Hg4Zn3Se2Te5 [No. 160], (11-20)-plane biaxial strain: +2.4%
functional: r2SCAN+SOC
energy relative to the unstrained cell: 8.581 meV/atom
mean in-plane stress, positive in tension: 1.846 GPa

InAl2NAs2 [No. 119], (001)-plane biaxial strain: +1%
functional: r2SCAN
energy relative to the unstrained cell: 1.657 meV/atom
mean in-plane stress, positive in tension: 1.400 GPa